- zirconium diselenide (ZrSe2), 2D sheet: DFT (r2SCAN) E_vac − E_VBM 6.0 eV
- PtSnS4, 2D sheet, using the SnPtSe4 cell parameters: DFT (PBE) E_vac − E_VBM 6.3 eV
- PtSnS2Te2, 2D sheet: DFT (r2SCAN) (remark: doubtful) E_vac − E_VBM 4.6 eV
- Sb2Se2Te, 2D sheet: HSE06@PBE (remark: doubtful) E_vac − E_VBM 5.5 eV
- GaS, sheet, -0.75% uniaxial strain in its plane, at right angles to a shortest lattice vector: DFT (PBE) E_vac − E_VBM 6.1 eV
- arsenic trisulfide (As2S3), 2D sheet, using the As2Se3 cell parameters: PBE+D3(BJ) E_vac − E_VBM 5.6 eV
- PbO, sheet, on the lattice of SnO: DFT (PBEsol) E_vac − E_VBM 5.0 eV
- PbSn3O4, 2D sheet, -1.6% in-plane uniaxial strain perpendicular to the shortest lattice vector: DFT (PBEsol) (remark: doubtful) E_vac − E_VBM 5.5 eV
- thorium tritelluride (ThTe3), 2D sheet: DFT (r2SCAN) E_vac − E_VBM 5.8 eV
- bismuth chloride (BiCl3), 2D sheet: PBE+D3 E_vac − E_VBM 7.8 eV
- PI3, sheet: DFT (LDA) E_vac − E_VBM 5.9 eV
- BiSb3S6, sheet: PBE+D3 (remark: doubtful) E_vac − E_VBM 5.4 eV